First-principles data

Within r2SCAN+SOC, Ta incorporated on the Ti sublattice in Ti2CrZn (space group P4/mmm) (site fraction 1/16) is found to have a mean density of states in a window of roughly ±0.4 eV centred on E_F of 0.940 states/eV per atom.